{"compound": "shorted MIM capacitor with a wurtzite Al0.67Sc0.33N(0001) dielectric and Al(111) electrodes", "system": "8 cation planes thick, ordered alloy with zigzag chains of the rarer cation, fcc Al strained to fit the film, abrupt single-domain model, with 2/3 N added for each outermost cation at its top interface, at the bottom electrode", "method": "LDA on r2SCAN+rVV10 geometries", "remark": "the same calculation in r2SCAN+rVV10 missed its lab check; an electrode reconstructed; includes any change in the interface's bonding", "switching-induced shift of the electron injection barrier (P away from minus toward the electrode) [eV]": -0.05}
{"compound": "wurtzite-type GaN(0001) layer contacted on both sides by grounded WSi2(110) electrodes", "system": "8 cation planes thick, tetragonal WSi2 strained to fit the film, abrupt single-domain model", "method": "RPBE on r2SCAN+rVV10 geometries", "remark": "the same calculation in r2SCAN+rVV10 missed its lab check; the electrode is strained by up to 6.1%; an electrode reconstructed; includes any change in the interface's bonding", "switching-induced shift of the electron injection barrier (P away from minus toward the electrode) [eV]": -0.86}
{"compound": "ferroelectric orthorhombic (Pca2_1) Hf0.5Zr0.5O2(111) sandwiched between short-circuited Mo(111) electrodes", "system": "monodomain ferroelectric 6 cation layers thick, bcc Mo strained to be commensurate with it, ordered cation sublattice, sharp interfaces, zero of polarization at cubic fluorite", "method": "RPBE on r2SCAN+rVV10 geometries", "remark": "the same calculation in r2SCAN+rVV10 missed its lab check; the electrode is strained by up to 7.2%; includes any change in the interface's bonding", "switching-induced shift of the electron injection barrier (P away from minus toward the electrode) [eV]": -0.26}
{"compound": "short-circuited Ru(0001)/Pca2_1-Hf0.5Zr0.5O2(111)/Ru(0001) heterostructure", "system": "6 cation planes thick, ordered alloy, hcp Ru strained to fit the film, abrupt single-domain model, polarization counted from cubic fluorite, with 1/4 O added for each outermost cation at its top interface, at the top electrode", "method": "r2SCAN+rVV10", "remark": "this method missed its lab check; includes any change in the interface's bonding", "switching-induced shift of the electron injection barrier (P away from minus toward the electrode) [eV]": -0.07, "n-type SBH difference between polarization states (away from minus toward the electrode, scaled to large film thickness) [eV]": -0.07, "effective screening length λ_eff [Å]": -0.009}
{"compound": "a shorted capacitor of tetragonal (P4mm) PbTiO3 (001) between Pt(001) electrodes", "system": "17 cation planes thick, ending in TiO2, fcc Pt strained to fit the film, abrupt single-domain model, with Sn in place of all the outermost cations at its top interface, at the top electrode", "method": "PBEsol with a finer k-mesh on r2SCAN+rVV10 geometries", "remark": "the same calculation in r2SCAN+rVV10 missed its lab check; carriers spilled into the film in r2SCAN+rVV10, so barriers and fields reflect a pinned band edge, not the interface; includes any change in the interface's bonding", "switching-induced shift of the electron injection barrier (P away from minus toward the electrode) [eV]": -1.39}
{"compound": "a shorted capacitor of tetragonal (P4mm) BaTiO3 (001) between Al(001) electrodes", "system": "17 cation planes thick, ending in TiO2, fcc Al strained to fit the film, abrupt single-domain model", "method": "r2SCAN+rVV10", "remark": "this method missed its lab check; carriers spilled into the film in r2SCAN+rVV10, so barriers and fields reflect a pinned band edge, not the interface; includes any change in the interface's bonding", "switching-induced shift of the electron injection barrier (P away from minus toward the electrode) [eV]": -0.01, "n-type SBH difference between polarization states (away from minus toward the electrode, scaled to large film thickness) [eV]": -0.01, "effective screening length λ_eff [Å]": -0.002}
{"compound": "hexagonal wurtzite Al0.67Sc0.33N(0001) slab between the Ti-terminated (111) surfaces of two TiN electrodes shorted together", "system": "16 cation layers thick, ordered alloy with minority cations in zigzag chains, rock-salt TiN strained to match the film, abrupt interfaces, single domain", "method": "PBEsol with a finer k-mesh on r2SCAN+rVV10 geometries", "remark": "the same calculation in r2SCAN+rVV10 missed its lab check; the electrode is strained by up to 5.6%; includes any change in the interface's bonding", "switching-induced shift of the electron injection barrier (P away from minus toward the electrode) [eV]": -1.00}
{"compound": "a shorted capacitor of polar (Pca21) Hf0.5Zr0.5O2 (001) between Si-ended WSi2(001) electrodes", "system": "8 cation planes thick, ordered alloy, tetragonal WSi2 strained to fit the film, abrupt single-domain model, polarization counted from cubic fluorite", "method": "LDA on r2SCAN+rVV10 geometries", "remark": "the same calculation in r2SCAN+rVV10 missed its lab check; includes any change in the interface's bonding", "switching-induced shift of the electron injection barrier (P away from minus toward the electrode) [eV]": -0.54}
{"compound": "a shorted capacitor of polar (Pca21) ZrO2 (111) between Rh(111) electrodes", "system": "6 cation planes thick, fcc Rh strained to fit the film, abrupt single-domain model, polarization counted from cubic fluorite", "method": "TASK on r2SCAN+rVV10 geometries", "remark": "the same calculation in r2SCAN+rVV10 missed its lab check; includes any change in the interface's bonding", "switching-induced shift of the electron injection barrier (P away from minus toward the electrode) [eV]": -0.13}
{"compound": "TiN/o-Hf0.5Zr0.5O2/TiN stack in short circuit ((001)-oriented Pca2_1 film, Ti-terminated (111) electrodes)", "system": "8 cation planes thick, ordered alloy, rock-salt TiN strained to fit the film, abrupt single-domain model, polarization counted from cubic fluorite, with Ti in place of all the outermost cations at its top interface, at the bottom electrode", "method": "PBEsol with a finer k-mesh on r2SCAN+rVV10 geometries", "remark": "the same calculation in r2SCAN+rVV10 missed its lab check; sensitive to spin; includes any change in the interface's bonding", "switching-induced shift of the electron injection barrier (P away from minus toward the electrode) [eV]": 0.34}
{"compound": "a shorted capacitor of wurtzite Al0.67Sc0.33N (0001) between N-ended TaN(111) electrodes", "system": "8 cation planes thick, ordered alloy with zigzag chains of the rarer cation, rock-salt TaN strained to fit the film, abrupt single-domain model", "method": "RPBE on r2SCAN+rVV10 geometries", "remark": "the same calculation in r2SCAN+rVV10 missed its lab check; the electrode is strained by up to 5.4%; an electrode reconstructed; includes any change in the interface's bonding", "switching-induced shift of the electron injection barrier (P away from minus toward the electrode) [eV]": 0.06}
{"compound": "ZrN/o-ZrO2/ZrN stack in short circuit ((001)-oriented Pca2_1 film, Zr-terminated (111) electrodes)", "system": "thickness: 8 cation planes, electrodes: ZrN (B1) strained to the film, model: abrupt single-domain, P reference: cubic fluorite", "method": "spin-polarized r2SCAN+rVV10 on geometries relaxed without spin", "remark": "the same calculation in r2SCAN+rVV10 missed its lab check; the electrode is strained by up to 6.2%; a band edge is near the Fermi level in r2SCAN+rVV10, so carriers may spill into the film; includes any change in the interface's bonding", "switching-induced shift of the electron injection barrier (P away from minus toward the electrode) [eV]": 0.37}
{"compound": "a shorted capacitor of polar (Pca21) Hf0.5Zr0.5O2 (001) between RhAl(110) electrodes", "system": "8 cation planes thick, ordered alloy, CsCl-type RhAl strained to fit the film, abrupt single-domain model, polarization counted from cubic fluorite", "method": "r2SCAN+rVV10", "remark": "this method missed its lab check; includes any change in the interface's bonding", "switching-induced shift of the electron injection barrier (P away from minus toward the electrode) [eV]": -0.42, "n-type SBH difference between polarization states (away from minus toward the electrode, scaled to large film thickness) [eV]": -0.37, "effective screening length λ_eff [Å]": -0.030}
{"compound": "shorted MIM capacitor with a wurtzite AlN(0001) dielectric and Cu(001) electrodes", "system": "ferroelectric: 8 cation layers, single domain, electrodes: FCC Cu strained to the ferroelectric, interfaces: abrupt", "method": "PBEsol on r2SCAN+rVV10 geometries", "remark": "the same calculation in r2SCAN+rVV10 missed its lab check; the electrode is strained by up to 6.4%; includes any change in the interface's bonding", "switching-induced shift of the electron injection barrier (P away from minus toward the electrode) [eV]": 0.81}
{"compound": "short-circuited MoN(0001)/Ga0.67Sc0.33N(0001)/MoN(0001) capacitor with a wurtzite film and Mo-terminated electrodes", "system": "8 cation planes thick, ordered alloy with zigzag chains of the rarer cation, NiAs-type MoN strained to fit the film, single domain", "method": "PBEsol on r2SCAN+rVV10 geometries", "remark": "the same calculation in r2SCAN+rVV10 missed its lab check; an interface reacted; includes any change in the interface's bonding", "switching-induced shift of the electron injection barrier (P away from minus toward the electrode) [eV]": 0.00}
{"compound": "shorted MIM capacitor with a wurtzite AlN(0001) dielectric and Ta(111) electrodes", "system": "8 cation monolayers, single-domain state, abrupt contacts to body-centred cubic Ta strained onto the film", "method": "RPBE on r2SCAN+rVV10 geometries", "remark": "the same calculation in r2SCAN+rVV10 missed its lab check; an electrode reconstructed; includes any change in the interface's bonding", "switching-induced shift of the electron injection barrier (P away from minus toward the electrode) [eV]": -0.09}
{"compound": "short-circuited SrRuO3(001)/wurtzite Al0.67Sc0.33N(0001)/SrRuO3(001) capacitor with RuO2-terminated electrodes", "system": "8 cation planes thick, ordered alloy with zigzag chains of the rarer cation, cubic perovskite SrRuO3 strained to fit the film, single domain", "method": "spin-polarized r2SCAN+rVV10 on geometries relaxed without spin", "remark": "the same calculation in r2SCAN+rVV10 missed its lab check; the electrode is strained by up to 6.2%; an electrode reconstructed; an interface reacted; a band edge is near the Fermi level in r2SCAN+rVV10, so carriers may spill into the film; includes any change in the interface's bonding", "switching-induced shift of the electron injection barrier (P away from minus toward the electrode) [eV]": 1.38}
{"compound": "short-circuited W(111)/Pca2_1-Hf0.5Zr0.5O2(001)/W(111) heterostructure", "system": "monodomain ferroelectric 8 cation layers thick, bcc W strained to be commensurate with it, ordered cation sublattice, sharp interfaces, zero of polarization at cubic fluorite", "method": "RPBE on r2SCAN+rVV10 geometries", "remark": "the same calculation in r2SCAN+rVV10 missed its lab check; the electrode is strained by up to 6.7%; includes any change in the interface's bonding", "switching-induced shift of the electron injection barrier (P away from minus toward the electrode) [eV]": -0.60}
{"compound": "(001)-oriented ferroelectric BaTiO3 film (P4mm) sandwiched between short-circuited TiN(001) electrodes", "system": "16 cation planes thick, ending in TiO2 below and BaO above, rock-salt TiN strained to fit the film, abrupt single-domain model, at the bottom electrode", "method": "RPBE on r2SCAN+rVV10 geometries", "remark": "the same calculation in r2SCAN+rVV10 missed its lab check; the electrode is strained by up to 6.1%; carriers spilled into the film in r2SCAN+rVV10, so barriers and fields reflect a pinned band edge, not the interface; rough, as the potential in the film isn't linear; includes any change in the interface's bonding", "switching-induced shift of the electron injection barrier (P away from minus toward the electrode) [eV]": 0.04}
{"compound": "P4mm PbTiO3(001) slab between two RuO2-terminated SrRuO3(001) electrodes held at the same potential", "system": "17 cation planes thick, ending in PbO, cubic perovskite SrRuO3 strained to fit the film, abrupt single-domain model, with Sr in place of all the outermost cations at its top interface, at the bottom electrode", "method": "TASK on r2SCAN+rVV10 geometries", "remark": "the same calculation in r2SCAN+rVV10 missed its lab check; carriers spilled into the film in r2SCAN+rVV10, so barriers and fields reflect a pinned band edge, not the interface; sensitive to spin; a band edge is near the Fermi level in r2SCAN+rVV10, so carriers may spill into the film; includes any change in the interface's bonding", "switching-induced shift of the electron injection barrier (P away from minus toward the electrode) [eV]": 1.12}
{"compound": "tetragonal PbTiO3(001) thin film (space group P4mm) with chromium (001) top and bottom electrodes shorted together", "system": "PbO-terminated film of 17 cation planes, bcc Cr electrodes coherently strained to the film, sharp interfaces, monodomain", "method": "r2SCAN+rVV10", "remark": "this method missed its lab check; carriers spilled into the film in r2SCAN+rVV10, so barriers and fields reflect a pinned band edge, not the interface; includes any change in the interface's bonding", "switching-induced shift of the electron injection barrier (P away from minus toward the electrode) [eV]": -0.17, "n-type SBH difference between polarization states (away from minus toward the electrode, scaled to large film thickness) [eV]": -0.16, "effective screening length λ_eff [Å]": -0.008}
{"compound": "WN/o-ZrO2/WN stack in short circuit ((001)-oriented Pca2_1 film, N-terminated (0001) electrodes)", "system": "8 cation layers thick, NiAs-type WN strained to match the film, abrupt interfaces, single domain, polarization referenced to cubic fluorite", "method": "TASK on r2SCAN+rVV10 geometries", "remark": "the same calculation in r2SCAN+rVV10 missed its lab check; the electrode is strained by up to 6.8%; an electrode reconstructed; includes any change in the interface's bonding", "switching-induced shift of the electron injection barrier (P away from minus toward the electrode) [eV]": -1.81}
{"compound": "tetragonal KNbO3(001) thin film (space group P4mm) with aluminum (001) top and bottom electrodes shorted together", "system": "17 cation planes thick, ending in KO, fcc Al strained to fit the film, abrupt single-domain model", "method": "LDA on r2SCAN+rVV10 geometries", "remark": "the same calculation in r2SCAN+rVV10 missed its lab check; an electrode reconstructed; sensitive to the k-mesh; carriers spilled into the film in r2SCAN+rVV10, so barriers and fields reflect a pinned band edge, not the interface; includes any change in the interface's bonding", "switching-induced shift of the electron injection barrier (P away from minus toward the electrode) [eV]": 0.22}
{"compound": "t-BaTiO3(001) (space group P4mm) between Co-terminated CoAl(001) electrodes in short circuit", "system": "film: 17 cation layers, termination: TiO2, electrodes: CoAl (CsCl prototype) strained to the film, model: abrupt single-domain", "method": "r2SCAN+rVV10", "remark": "this method missed its lab check; carriers spilled into the film in r2SCAN+rVV10, so barriers and fields reflect a pinned band edge, not the interface; includes any change in the interface's bonding", "switching-induced shift of the electron injection barrier (P away from minus toward the electrode) [eV]": 0.60, "n-type SBH difference between polarization states (away from minus toward the electrode, scaled to large film thickness) [eV]": 0.75, "effective screening length λ_eff [Å]": 0.096}